* InP(110) (clean surface), reaction SbH3(g) → SbH2* + H* (dissociative adsorption; SbH2 goes to the In atom and H to the P atom) at two bonded surface atoms (bare In and bare P), A$_{cell}$ = 1.47 nm²: r2SCAN+rVV10 TS bond length of the new Sb-In bond 2.90 Å, TS bond length of the new H-P bond 1.77 Å, saddle-point distance R(Sb···H) of the bond broken in the reaction 1.96 Å, lower bound on the magnitude of the unstable-mode frequency at the transition state 757 1/cm